| Crystal | Space group | Case | Functional | Remark | Result |
|---|---|---|---|---|---|
| amorphous SiO2 with 4.1×10¹⁴ OH/cm² | - | reaction O-H* + Hf(OiPr)4 → O-Hf(OiPr)3* + iPrOH (Hf(OiPr)4 = tetraisopropoxohafnium) at a full inhibitor layer of (dimethylamino)trimethylsilane (bound by SiMe3(NMe2) + H* → SiC3H9* + C2H7N; 2.8 per nm²), less one molecule per cell,, cell footprint 1.45 nm² | optB88-vdW//r2SCAN+rVV10 | not checked against measurements; from a constrained structure, not a true saddle; one patch of a glass that a learned potential made; the slab has a lower form | ETS relative to the separated reactants -1.08 eV; ΔETS, inhibited minus uninhibited surface, each at its best site 0.52 eV |
| amorphous Al2O3 with 7.2 OH per nm² | - | reaction Mo(CO)6 → Mo(CO)5* + CO at a full inhibitor layer of (dimethylamino)dimethyl(octyl)silane (bound by SiMe2(nOct)(NMe2) + H* → SiC10H23* + C2H7N; 2.7 per nm²), less one molecule per cell,, 1.11 nm² cell, gas at 10 Pa | transition-state theory on optB88-vdW//r2SCAN+rVV10 | not checked against measurements; an unconfirmed saddle; one patch of a glass that a learned potential made; the slab has a lower form; with estimated vibrations | activation energy for reaction out of the adsorbed state from the Arrhenius equation at 250 °C 1.81 eV; log10 of the rate constant from the adsorbed state in s⁻¹ at 250 °C -5.2; log10(k_−1/s⁻¹) for the reverse step at 250 °C 6.8; log10 of the reactive sticking coefficient at 250 °C -15.4 |
| InGaZnO4 | P2/m | vacancy of Zn, Ga and Zn ordered in rows, charge -1, spin 1/2, about Cs symmetry, nucleus: In with 6 O at 2.14 to 2.21 Å, 3.98 Å from the atom with the most spin | r2SCAN on HSE06 geometries | this charge is never the stable one | NQCC of ¹¹⁵In 147 MHz; Voronoi atomic spin population ρ 0.000 electrons |
| Al-terminated CsCl-type NiAl(100) roughened by 0.75 monolayer of its own atoms on random lattice sites | - | mean of 2 samples, 131 Å² surface cell | LAK + Boltzmann transport | the same calculation in r2SCAN missed its lab check on pure metals | drift-momentum loss fraction 1 − p on electron scattering (specular = 0) 0.857; resistivity size-effect coefficient per surface, Δρ × t, thick-film limit 9.68 μΩ cm nm |
| Si-Ge bond oxidation in an aqueous medium with HO2⁻ as the oxidant (SiGe represented by a Si(GeH3)3-GeH3 cluster) | - | explicit solvation by 3 extra waters, 1 molar etchant, oxidation in more than one elementary step | LC-ωPBE-D3(BJ)/SMD//B3LYP-D4 | this method missed its lab check; ωB97M-V's barriers for Ge and SiGe are far above those from measured etch rates | Gibbs energy of activation at 25 °C taken as the largest increase from the reactants or any preceding minimum 103.1 kJ/mol; log₁₀(k_TST/s⁻¹) per bond (25 °C, [etchant] = 1 M) -5.3 |
| a 6-atom Ru cluster on monolayer MoSe2 | - | lowest form found, unreacted with the surface | DFT (PBEsol) | the same calculation in r2SCAN+rVV10 missed its lab check; its magnetic state differs between methods | energy per atom to break the cluster up completely into isolated adatoms on the surface 1.59 eV; E_(N−1) + E1 − EN (adsorbed clusters and isolated adatom) 2.50 eV; per-atom energy with the bulk metal as zero 2.84 eV; cohesive energy per atom of the adsorbed cluster, including its bonding to the surface, vs. free atoms (positive = bound) 4.93 eV; fragmentation energy, N → 3 + 3 atoms, both fragments adsorbed 3.53 eV |
| clean molybdenum (110) surface | - | ordered monolayer of the phosphonic acid C11H25O4P (R-PO(OH)2 → RPO3H* + ½ H2, R = 11-hydroxyundecyl), molecular coverage 3.58 nm⁻², 1 per periodic cell | optB88-vdW on rev-vdW-DF2 geometries | not checked against measurements; noisy by about 0.05 eV | work function of the bare surface 4.85 eV |
| Re(0001) with 3.8 Cl per nm² on its terrace | - | etch step *ReCl4 + *Cl → ReCl5(g) (the Re is an adatom, and takes Cl from the terrace), 1.05 nm² cell | r2SCAN+rVV10 | the open-shell product is less sure | ZPE(separated products) − ZPE(reactants) -0.01 eV |
| otherwise clean Si(001)-(2×1) surface | - | reaction CH3* + H* → CH4(g) (recombinative desorption) at facing atoms of two dimer rows (Si-CH3 and Si-H), cell cross-section 2.36 nm² parallel to the surface | r2SCAN+rVV10 | a bare dimer is flat rather than buckled in some state | ΔE_ZPE of activation -0.09 eV |
| a free-standing (001) film of 2 cation layers cut from polar orthorhombic (Pca21) HfO2 | - | polar axis c, with 2 × (O replaced by 2 F) on each face per 26 Å² cell, faces named by its polarization as cut | PBEsol on r2SCAN+rVV10 geometries | not checked against measurements | ΔE_bulk of the parent phase relative to the m-phase (P21/c) 60.0 meV per cation |
| monolayer BN on a polar monolayer of CuInP2Se6 | - | √7×√7 on 1×1 cells, rotated by 19°, the polar layer strained to fit, the polar layer's dipole away from BN, which lies on its side without the Cu | HSE06 on r2SCAN+rVV10 geometries | not checked against measurements | VBO (BN − polar layer) -0.179 eV; BN VBM with respect to the vacuum level below the polar layer -6.373 eV; conduction band offset ΔEc (BN minus polar layer) 4.174 eV; conduction band minimum of BN relative to the vacuum level below the polar layer -0.267 eV |
| pristine Ru(0001) | - | reaction Hf(OtBu)4 → Hf(OtBu)3* + OtBu* (Hf(OtBu)4 = tetrakis(tert-butoxo)hafnium) at a full inhibitor layer of trimethoxy(propyl)silane (bound by Si(nPr)(OMe)3 → SiC6H15O3* + ½ H2; 1.9 per nm²), less one molecule per cell,, cell footprint 1.57 nm² | r2SCAN+rVV10 | - | qB(reacting Hf, TS) from Bader charge analysis 2.42 e; qB(reacting O, TS) from Bader charge analysis -1.10 e |